First-principles data

Zn substituting for Al at the (211) twin boundary in θ-CuAl2, one solute atom per 0.74 nm² by r²SCAN (remark: not checked against measurements) → energy change on moving the solute from a substitutional site in bulk CuAl2 to the most stable segregation site -0.23 eV